Computed values

formula & symmetry & case & theory & remark & result \\
\hline
hafnon (hafnium(IV) silicate) & - & Al$_\text{Si}$–N$_\text{O}$ center, spin-1/2 center with charge +1 and roughly C1 symmetry & DD-PBE0 on HSE06 geometries & this charge is never the stable one & total aluminum spin population 0.00 electrons; total hafnium spin population 0.00 electrons; total nitrogen spin population 0.84 electrons; total oxygen spin population 0.15 electrons; total silicon spin population 0.01 electrons \\
HfB$_{2}$ (hafnium diboride) & P6/mmm & Al solute, chemical potentials bounded by the elemental phases or spontaneous vacancy formation, competing compounds not considered & DFT-r2SCAN & this method missed its lab check; may not be converged with the cell's size; this route is in doubt & equilibrium activation energy for diffusion by the Hf vacancy mechanism, relative to its most stable site (Hf-rich limit) 11.38 eV; B-rich equilibrium activation enthalpy of diffusion via V_Hf, with its most stable site as the zero of energy 6.81 eV \\
reaction Ru(PhEt)(chd)* + O* → Ru(cyclo[CH2CHCHCHCHCH])(PhEt)* + OH* on Ru(10-11) & - & PhEt: ethylbenzene, chd: 1,3-cyclohexadiene & harmonic transition-state theory on RPBE//rev-vdW-DF2 & an adsorbed state has a lower form, perhaps behind a barrier; a lower path, on which other bonds change too, may exist & common logarithm of the rate constant of the forward reaction in s⁻¹ per site, at 200 °C and unit coverages -8.7; common logarithm of the rate constant of the forward reaction in s⁻¹ per site, at 300 °C and unit coverages -4.8; common logarithm of the rate constant of the forward reaction in s⁻¹ per site, at 400 °C and unit coverages -2.1 \\
amorphous InGaZnO$_{4}$ slab bearing 6.9 OH per square nanometer of surface & - & band of the antisymmetric deformation of CH3 bonded to C (mixed with the scissor of CH2 bonded to C and N; 4 modes per cell) at the reacting site before the step O-H* + O-SiH2(NEt2)* → (O)2SiH2* + HNEt2 (earlier: SiH2(NEt2)2 binds at O-H and loses NEt2 as HNEt2), 1.2 nm² per periodic cell & r²SCAN+rVV10 & not checked against measurements; one small patch, and a learned potential made the glass & IR band intensity per simulation cell (electric field along the surface normal) 7.1 km/mol \\
rutile titanium(IV) oxide & - & Fe$_\text{Ti}$, total magnetic moment 3 μB for q = +1 and 4 μB for q = 0 & DD-r²SCAN & one charge is never the lowest (negative U); the spin is unsure; depends on the cell's size; the host itself traps this carrier about as well & (+1/0) defect level above the top of the valence band 0.50 eV; (+1/0) defect level below the bottom of the conduction band 2.98 eV \\
O(2×1)/Mo(110) with threefold-hollow adsorption at θ_O = 0.5 & - & surface Mo atom (bonded to 2 O and 10 Mo, and to F of the adsorbate; 1.1 Å below the adsorbate-free surface's top heavy atom) beside reacted ClF3 (split into Cl (on Mo) and 3 × F (on Mo)), areal coverage of 0.89 per square nanometer & r²SCAN+rVV10 & other products may be lower & d$_{min}$(Mo–O) 2.01 Å; largest bonded Mo–O distance 2.04 Å; smallest bonded Mo–Mo distance 2.67 Å; Mo-Mo bond length (max) 3.26 Å; Mo–F bond length to the adsorbate 2.32 Å \\
Si–Ge bond oxidation in SiH$_{3}$-GeH$_{3}$ (SiGe cluster model) by aqueous H$_{2}$SO$_{5}$ & - & +3 explicit H2O, [preassociated etchant] = 1 M, one-step oxidation & PBE0-D3(BJ)/SMD//B3LYP-D4 & this method missed its lab check; the change with temperature is unreliable; ωB97M-V's barriers for Ge and SiGe are far above those from measured etch rates & per-bond log10 TST rate (rate in s⁻¹) for 1 M preassociated etchant at T = 80 °C -5.9; per-bond log10 TST rate (rate in s⁻¹) for 1 M preassociated etchant at T = 130 °C -4.6 \\
HCl-assisted H$_{2}$O$_{2}$ oxidation of the Si-Si bond of the Si model cluster SiHF$_{2}$-SiH$_{3}$ in aqueous solution & - & extra explicit H2O: 3, etchant: 1 M and preassociated, oxidation: multistep & ωB97M-V/C-PCM//B3LYP-D4 & this method missed its lab check & maximum Gibbs energy rise from the reactants or any minimum to a later transition state at 25 °C 88.4 kJ mol⁻¹; per-bond log10 TST rate (rate in s⁻¹) for 1 M preassociated etchant at T = 25 °C -2.7 \\
hydroxylated monoclinic HfO2(-111), with 2.3 terminal OH and 2.3 bridging OH per nm² & - & Cl atom (bonded to Al, and to Hf of the surface; accepting an H bond from O) of intact adsorbed AlMeCl2, coverage 0.76 per nm² & PBEsol ΔSCF on r²SCAN+rVV10 geometries & its lab check passed, but had no case like this; a bond of the surface opens & Cl 2p3/2 binding energy (referenced to the vacuum level of the adsorbate-free surface, calibrated to one measured line) 204.17 eV \\
aqueous reaction of H$_{3}$PO$_{4}$ with SiF$_{3}$–NHSiF$_{3}$ (a molecular model of silicon nitride) to cleave the Si–N linkage & - & associative pathway, 3 additional explicit waters, etchant concentration 1 mol/L & ωB97M-V/SMD//B3LYP-D4 & this method missed its lab check; ωB97M-V's Si-N barriers are far below those from measured etch rates & ΔE‡_elec(gas) contribution to ΔG‡ (25 °C) 67.3 kJ mol⁻¹; continuum solvation contribution to the Gibbs energy of activation at 25 °C -27.0 kJ mol⁻¹; zero-point energy contribution to the Gibbs free energy of activation at 25 °C -1.4 kJ mol⁻¹; thermal contribution to the activation enthalpy (excluding zero-point energy) at 25 °C -4.2 kJ mol⁻¹; entropic contribution (−TΔS‡) to the Gibbs free energy of activation at 25 °C 8.8 kJ mol⁻¹ \\
wurtzite-type Al$_{0.67}$Sc$_{0.33}$N(0001) capacitor with Ti-terminated TiN(111) electrodes at zero bias & - & 8 cation planes thick, ordered alloy with zigzag chains of the rarer cation, rock-salt TiN strained to fit the film, single domain, with In in place of all the outermost cations at its top interface, at the bottom electrode & RPBE on r²SCAN+rVV10 geometries & the same calculation in r2SCAN+rVV10 missed its lab check; the electrode is strained by up to 5.6%; an interface reacted; includes any change in the interface's bonding & electron barrier change ΔΦ$_{n}$ upon polarization switching (away from the electrode minus toward it) -1.07 eV \\
β-Si3N4(0001) with 6.0 NH2 and 6.0 NH per nm² & - & etch step (*N)SiF3 + COF2(g) → *N(COF) + SiF4(g) (COF2 breaking the last Si-N back bond; once the site has reacted with 2 HF; the site also has a dative bond), 1.50 nm² cell & r²SCAN+rVV10 & this method missed its lab check on barriers; a higher saddle may lie on the way; a lower path may exist; other bonds change too; the reference surface relaxed to a lower form; the saddle covers only a later part of the step & reaction barrier measured from the adsorbed initial state 2.35 eV; ΔE‡ measured from the separated reactants 1.89 eV; overall activation energy (maximum energy rise from any state to any later state, desorption included) 2.35 eV \\
OH/H-terminated Si$_{0.5}$Ge$_{0.5}$(100) (OH on Si and H on Ge of each dimer, alternating sides along the row) & - & reacted Hf(NMe2)4 (turned into C8H25HfN4 (with H from the slab, on O)), areal coverage of 0.82 per square nanometer & r²SCAN on r²SCAN+rVV10 geometries & one random arrangement of the alloy; other products may be lower & adsorbate-induced vacuum level shift relative to the adsorbate-free surface -0.32 eV \\
amorphous MgSiO$_{3}$ with one added Ir atom & - & charge state q = +2, lowest-energy site per supercell, averaged over supercells & DFT-r2SCAN & this method missed its lab check; a learned potential made the glass & d$_{min}$(Ir–X), X = any neighbouring atom 1.99 Å \\
Cu (copper) & Fm$\bar{3}$m & atomic boron adsorbed on the (100) surface, unreconstructed, with the step along [011], on the vicinal (9 -1 1) surface with terraces 11.4 Å wide, one B per 7.6 Å of step, with B in the terrace's middle, bonded to 4 Cu of the terrace and 1 Cu beneath the surface & DFT-PBEsol & - & height relative to the unrelaxed terrace 0.49 Å; minimum B-Cu distance 1.94 Å \\
the reaction Ti(CH3CH(CH3)O)4* → Ti(CH3CH(CH3)O)3(CH3C(CH3)O)* + H* on Si-terminated C54-TiSi2(111) precovered with 17.6 Ti per nm² & - & 1.82 nm² cell & harmonic transition-state theory on rev-vdW-DF2 & this method missed its lab check on clean surfaces' barriers; the surface itself rearranges; only an estimate, as no saddle converged; may be too fast, as any rise to the separated fragments isn't counted & log10 of the reactive sticking probability at 300 °C 0.0 \\
Pd & Fm-3m & P trapped at a vacancy, P next to 8 Pd & DFT-r2SCAN & run without spin, though r2SCAN would give the crystal moments; rough, from a coarse k-mesh & trace of the relaxation volume tensor -0.3 Å³ \\
B3 aluminium arsenide & - & C$_\text{i}$, at the global minimum of its migration energy profile & DFT-PBEsol & a rival form or path lies close; not checked against measurements & relaxation volume for q = -2, E$_{F}$ at the VBM 0.5 Å³; charge-state -2 relaxation volume, Fermi level pinned to the conduction band edge 8.0 Å³ \\
amorphous In-Ga-Zn oxide (In:Ga:Zn = 1:1:4) & - & O atom (bonded to 1 Ga and 3 Zn; 3.68 Å from the defect) at an O vacancy (charge 0; the missing O was bonded to 3 Zn; nearest metals Zn at 1.6 Å, Zn at 1.7 Å, Zn at 2.1 Å, Zn at 3.0 Å and Zn at 3.0 Å) & DFT-r2SCAN & not checked against measurements; a learned potential made the glass; with the core hole its sign may differ & O 1s XPS binding energy shift (initial-state approximation) referenced to the mean of all O sites in the defect-free film 0.15 eV; initial-state O 1s core-level shift (CLS) from the same atom's binding energy in the pristine structure 0.01 eV \\
wurtzite GaN & P63mc & Mn on Ga's site next to interstitial F, charge 0, spin 3/2, about Cs symmetry, nucleus: F with 1 Mn at 1.82 Å and 2 Ga at 2.04 Å, part of the defect, 1.82 Å from the atom with the most spin & DD-PBE0 on HSE06 geometries & - & a$_{iso}$(¹⁹F) 15.1 MHz; ¹⁹F dipolar hyperfine coupling T (A∥ = A$_{iso}$ + 2T) -9.73 MHz; atomic spin population (Voronoi partitioning) 0.007 electrons \\
P21/c ZrO$_{2}$ with 12.5% of the cations replaced by Ho, charge-balanced by O vacancies at 3.12% site concentration & - & fully relaxed, single Zr$_{28}$Ho$_{4}$O$_{62}$ SQS & r²SCAN+rVV10 & not checked against measurements; a more distorted form of the stress-free polar phase is lower & ΔE relative to the polar Pca2_1 phase -29.1 meV per formula unit \\
amorphous In-Ga-Zn-O (In:Ga:Zn = 1:4:1) & - & Ga atom (bonded to 4 O; 3.93 Å from the defect) at interstitial H (charge +1; as a hydroxyl; nearest metals Ga at 2.4 Å, Ga at 2.4 Å, Zn at 2.4 Å, Ga at 2.8 Å and Zn at 3.1 Å) & DFT-r2SCAN & not checked against measurements; a learned potential made the glass; without the cell's charged background, about 0.2 eV higher per unit of positive charge; with the core hole its sign may differ & Ga 1s XPS binding energy shift (initial-state approximation) referenced to the mean of all Ga sites in the defect-free film -0.02 eV; initial-state Ga 1s core-level shift (CLS) from the same atom's binding energy in the pristine structure 0.10 eV \\
monolayer GaInSSe$_{2}$ in the α-In$_{2}$Se$_{3}$ structure (bottom to top: Se-Ga-S-In-Se) & - & polar form = the one with the fourfold metal at the bottom, this one polar too but AbBaC-stacked, on a lattice relaxed for itself & DFT (LDA) & not checked against measurements & total energy referenced to the polar state 12.89 meV per 5-atom cell \\
α-In$_{2}$Se$_{3}$-type monolayer Ga$_{2}$SeTe$_{2}$ (Te-Ga-Se-Ga-Te, bottom to top) & - & relaxed from a polar seed structure with metal-anion tetrahedra below and octahedra above & PBEsol with spin-orbit coupling & not checked against measurements; another form is lower than the polar one & E$_{v}$(Γ) vs. top-surface vacuum level -5.101 eV; CBM energy vs. the upper vacuum level (at 0.96 of Γ→M) -4.801 eV \\
alpha-gallium sesquioxide & - & Zn$_\text{Ga}$, charge state -1 & PBEsol (partly with r²SCAN force constants) + T-matrix & not checked against measurements; the defect's scattering is probably a little low; a charged defect's resonance can depend on the cell's size & f$_{res}$,min from the phonon scattering phase shifts, sharp or broad resonance 3.9 THz \\
bilayer of α-In2Se3-type Al2Se3 (fourfold side down) in AbBcA AbBcA stacking & - & stacking notation starts at the bottom, capitals mark anions & rev-vdW-DF2 & not checked against measurements; rough, as the gap is nearly or fully closed & change in electrostatic potential from the bottom vacuum to the top vacuum -3296.5 mV \\
Pd$_{2}$Si (dipalladium silicide) & P$\bar{6}$2m & aluminum diffusion via vacancies, on the Pd sublattice, in a pair with one Pd vacancy & optB86b-vdW on r²SCAN geometries & not checked against measurements; activation energies built on it missed their lab check & activation energy for migration within the (001) plane 1.16 eV; upper bound on the migration barrier for three-dimensional diffusion 1.52 eV; highest saddle-point energy for solute jumps, relative to the most stable solute–vacancy pair 0.47 eV \\
indium zinc oxide (amorphous, 2 In per 1 Zn) & - & O atom (neighbours In at 2.13 Å (which has 6 O), In at 2.13 Å (4 O), In at 2.17 Å (5 O), In at 2.39 Å (6 O); 2.36 Å from the defect) at an O vacancy (charge 0; the missing O was bonded to 3 In; nearest metals In at 1.6 Å, In at 2.0 Å, In at 2.1 Å, Zn at 3.6 Å and Zn at 3.6 Å), 1 eV smearing, energy calibration from the experimental ZnO peak position & r²SCAN with half a core hole & such values missed their lab check; a learned potential made the glass & oxygen K-edge XAS onset (0.25 Mb cross-section threshold) 530.36 eV; intensity-weighted mean energy of the O K-edge absorption (528–548 eV) 538.06 eV; energy position of peak 1 of 2 in the O K-edge X-ray absorption near-edge structure 534.1 eV; O K-edge absorption peak energy (2nd of 2 peaks) 538.7 eV \\
reaction of SiCl$_{4}$ with CH$_{3}$C(O)OH to form SiCl$_{3}$OC(CH$_{3}$)(O) and HCl in the gas phase & - & - & r²SCAN-D4//ωB97X-D3(BJ) & the same calculation in ωB97M-V missed its lab check on activation energies; part of the path wasn't followed, so the barrier may be higher & enthalpy of activation at 298 K (singlet pathway, from separated reactants) 44.9 kJ mol⁻¹ \\
amorphous In-Ga oxide (In:Ga = 2:1) & - & H atom (neighbours In at 1.89 Å (which has 5 O), In at 2.12 Å (5 O), In at 2.44 Å (5 O); nearest O at 2.75 and 2.76 Å) at an O vacancy holding one H (charge +1; as H on metal; the missing O was bonded to 4 In; nearest metals In at 2.0 Å, In at 2.2 Å, In at 2.3 Å, In at 2.6 Å and In at 3.6 Å) & DFT-r2SCAN & such values missed their lab check, which had only other elements; a learned potential made the glass & ²H C_Q 0.043 MHz; electric-field-gradient (EFG) asymmetry η 0.37 \\
hydroxylated α-Al2O3(0001), with 5.1 terminal OH and 5.1 bridging OH per nm² & - & C atom (in C9H17N2Zr; bonded to 3 H and N; one of 4 alike) of the adsorbed product of the step O-H* + ZrCp(NMe2)3 → O-Zr(C5H5)(NMe2)2* + HNMe2, coverage 0.73 per nm² & PBEsol ΔSCF on r²SCAN+rVV10 geometries & not checked against measurements; the product may have lower forms & C 1s core-level shift (CLS) referenced to C with 3 H and one N as bonded neighbors in an isolated ZrCp(NMe2)3 molecule 0.78 eV \\
Si(111), with one H on each top Si atom & - & etch step (*Si)3Si(CH3) + HCl(g) → (*Si)2SiCl(CH3) + *SiH (HCl breaking the Si-Si back bond), 1.15 nm² cell & HSE06-D3(BJ)//r²SCAN+rVV10 with a CCSD(T) cluster correction & r2SCAN+rVV10 missed its lab check on barriers; a lower path may exist & reaction barrier measured from the adsorbed initial state 2.11 eV; ΔE‡ measured from the separated reactants 1.96 eV; reverse barrier 1.68 eV; overall E$_{a}$ (max. rise from any state to a later state) 2.11 eV \\